Simulation summary

crystal & system & theory & remark & result \\
\hline
saddle point for N diffusing into stepped Ir(211) & 9.6 at./nm² of adsorbed N (7 per simulation cell), path linking the weakest-bound atom's most stable surface and subsurface (to 2.15 Å depth) sites, others as surface spectators & rev-vdW-DF2 & - & maximum host-atom displacement induced by all N atoms in the cell 1.42 Å; elastic energy stored in the cell's host lattice by all its nitrogen atoms 4.28 eV \\
S absorbed interstitially just beneath the CoSi₂(110) surface with Co/Si termination & 1.2 sulfur atoms per nm², in the most stable of the sites lying up to 2.15 Å under the surface & rev-vdW-DF2 & metastable, as a structure with a displaced host atom lies over 1 eV lower & maximum host-atom displacement 0.60 Å; host-lattice strain energy 1.95 eV \\
atomic C on the Si-terminated C49-TiSi2(021) surface & axes a < c < b, 1.2 C atoms/nm², most stable site & rev-vdW-DF2 & the real surface would probably be partly covered by its own adatoms & maximum host-atom displacement 0.16 Å; host-lattice strain energy 0.21 eV \\
subsurface interstitial P under the Nb(110) surface & 1.6 P atoms/nm², most stable site 2.15 to 4.3 Å deep & rev-vdW-DF2 & - & maximum host-atom displacement 0.76 Å; host-lattice strain energy 2.53 eV \\
TS geometry for migration of atomic fluorine into the TiSi(210) surface terminated by both Si and Ti & axes b < c < a, 1.0 F atoms/nm², between its most stable site up to 2.15 Å deep and that 2.15 to 4.3 Å deep & rev-vdW-DF2 & the saddle leads to a state with a displaced host atom & maximum host-atom displacement 1.14 Å; host-lattice strain energy 2.78 eV \\
transition state for diffusion of F into the Al-terminated γ-TiAl(110) surface & indices of the four-atom cell, the most weakly bound atom of an adsorbed layer of 4.4 F atoms/nm² (3 per cell), with the others left on the surface, between its most stable site on the surface and that up to 2.15 Å deep & rev-vdW-DF2 & the saddle leads to a state with another adatom moved & maximum host-atom displacement induced by all F atoms in the cell 0.66 Å; elastic energy stored in the cell's host lattice by all its fluorine atoms 1.69 eV \\
transition state for H diffusion into Si-terminated ZrSi₂(021) & axes c < a < b, 1.6 H atoms/nm², between its most stable site on the surface and that up to 2.58 Å deep & rev-vdW-DF2 & - & maximum host-atom displacement 0.28 Å; host-lattice strain energy 0.19 eV \\
transition state for H diffusion into Al-terminated Al₃Ti(110) & 10.0 at./nm² of adsorbed H (7 per simulation cell), path linking the weakest-bound atom's most stable surface and subsurface (to 2.15 Å depth) sites, others as surface spectators & rev-vdW-DF2 & - & maximum host-atom displacement induced by all H atoms in the cell 0.47 Å; elastic energy stored in the cell's host lattice by all its hydrogen atoms 0.89 eV \\
subsurface oxygen occupying an interstitial position in W(110) & oxygen overlayer of 10.5 atoms/nm² (6 per cell), most loosely bound atom at its most stable interstitial site 2.15–4.3 Å deep, others left adsorbed & rev-vdW-DF2 & - & maximum host-atom displacement induced by all O atoms in the cell 0.34 Å; elastic energy stored in the cell's host lattice by all its oxygen atoms 1.92 eV \\
atomic N adsorbed on stepped Rh(211) & 1.4 N/nm², most stable site & rev-vdW-DF2 & - & maximum host-atom displacement 0.15 Å; host-lattice strain energy 0.26 eV \\
atomic N adsorbed on ferromagnetic Ni(111) & 2.1 N/nm², most stable site & rev-vdW-DF2 & - & maximum host-atom displacement 0.11 Å; host-lattice strain energy 0.13 eV \\
TS geometry for migration of atomic hydrogen into the Ti₅Si₃(0001) surface terminated by both Si and Ti & hydrogen coverage 2.1 nm⁻², connecting the most favorable sites on the surface and at most 2.15 Å beneath it & rev-vdW-DF2 & - & maximum host-atom displacement 0.07 Å; host-lattice strain energy 0.04 eV \\